Simulation summary

With PET-OMat-S (machine-learned potential), we obtain for NiAuFe in I4mm a lowest ω_opt(Γ) (< 0 if imaginary) of 106.1 1/cm.
With HSE06 hybrid DFT, we obtain for Al₂ZnMo in I-4m2 a lowest ω_opt(Γ) (< 0 if imaginary) of 159.9 1/cm.
Calculations on AuPt₅ in P4/mmm (at 10 GPa) with PET-OMAD-S (machine-learned potential) yield a lowest ω_opt(Γ) (< 0 if imaginary) of 49.45 1/cm.
With HSE06 hybrid DFT, we obtain for Cu₄CaP₂ in R-3m (+0.5% biaxial strain in the (0001) plane) a lowest ω_opt(Γ) (< 0 if imaginary) of 78.64 1/cm.
Calculations on Cd₂HgBeS₄ in R3m (on the lattice of BeHgZn2S4) with DFT (PBEsol) yield a lowest ω_opt(Γ) (< 0 if imaginary) of -31.56 1/cm.
With DFT (PBEsol), we obtain for ZrTa3Si2 in Fmm2 a lowest ω_opt(Γ) (< 0 if imaginary) of 105.3 1/cm, an electron-phonon coupling constant λ of 0.425 and a mean free path of electrons at 300 K of 4.636 nm.
Calculations on Al₄NbTi₃ in C2 with DFT (PBEsol) yield a lowest ω_opt(Γ) (< 0 if imaginary) of 117.5 1/cm.
With r2SCAN meta-GGA, we obtain for InHg₂KSe₄ in I222 a lowest ω_opt(Γ) (< 0 if imaginary) of 35.86 1/cm, an average high-frequency dielectric constant of 5.796 and a polarization-averaged long-wavelength refractive index of 2.407.
Calculations on Al₃PAsSb in Cm (+4.5% shear strain between [010] and [001]) with PET-OMat-S+D3(BJ) (machine-learned potential) yield a lowest ω_opt(Γ) (< 0 if imaginary) of 40.89 1/cm.
With CHGNet 0.3.0 (machine-learned potential), we obtain for scandium monosilicide in Cmcm (on the lattice of YSi) a lowest ω_opt(Γ) (< 0 if imaginary) of 78.61 1/cm.
Calculations on Sn₂SiS₂Se₄ in P3m1 with HSE06+D3 yield a lowest ω_opt(Γ) (< 0 if imaginary) of 10.99 1/cm.
Calculations on AgBS₂ in C2/c (-3% biaxial strain in the (001) plane) with HSE06+D3 yield a lowest ω_opt(Γ) (< 0 if imaginary) of 48.05 1/cm.